Compound  Symmetry  Case  Theory  Remark  Result  expt.
Cu3P  P6322  -  r²SCAN  -  enthalpy of formation 0.1 eV per atom  Cu3P (P63cm): formation enthalpy -32 kcal/mol
K2PdO2  Immm  -  TASK  -  computed lowest direct band-gap energy E_dir 2.047 eV  -
SrMgAu2Si2  P-3m1  -  HSE  -  wavenumber of the lowest-lying optical phonon at the Brillouin zone centre (negative if imaginary) 59.44 cm^-1  -
MgCdPb2Sb4  I-4  -  GGA-PBEsol  -  volume 36 Å3/atom  -
RbLi2ScSb2  P-3m1  -  HSE  -  computed bandgap 1.0 eV  -
Ga3AlAs2Bi2  P3m1  -  PET-OMat-S (machine-learned potential)  without LO-TO splitting  highest Γ-point phonon frequency 324 cm^-1  -
L12 Pt3Ni  Pm-3m  +2.25% shear strain between [110] and [001]  r²SCAN  -  average nearest-neighbor distance ⟨dNN⟩ 2.702 angstrom; shortest Pt–X distance (X in the first shell) 2.702 angstrom; d_max from Pt to its first coordination shell 2.746 angstrom  -
AgTaO3 (silver tantalate)  C2/m  (010)-plane biaxial strain: +1.6%  r²SCAN  -  total energy per atom referenced to zero strain 4.227 meV per atom; average in-plane stress (tensile positive) 2.921 GPa  -
TaRuCu4  F-43m  -  AM05  -  electronic density of states near the Fermi level (within about 0.2 eV) 0.627 states/eV per atom  -
BaAgSb  P63/mmc  -  GGA-PBEsol  -  wavenumber of the lowest-lying optical phonon at the Brillouin zone centre (negative if imaginary) 53.55 cm^-1  -
FrLuTe2  P63/mmc  -  mBEEF  -  direction-averaged hole mass mh (harmonic mean) 0.440 m0  -
Y3IrNi2  P4/mmm  -  BEEF-vdW  -  enthalpy of formation -0.6 eV per atom  -